hybrid DFT (HSE06) run on La3MnN5 (I4/mcm) finished: computed electronic band gap = 0.63 eV
G0W0@r²SCAN, plus r²SCAN's shift by spin-orbit coupling run on Ag3VO4 (silver orthovanadate) (C2/c), r²SCAN-relaxed geometry finished: computed electronic band gap = 2.18 eV
GW (G0W0@r²SCAN) run on LiYb2Cl5 (C2/c) finished: computed electronic band gap = 3.90 eV
GW (G0W0@r²SCAN) run on CuAl2AsSe2 (I-4m2) finished: computed electronic band gap = 2.07 eV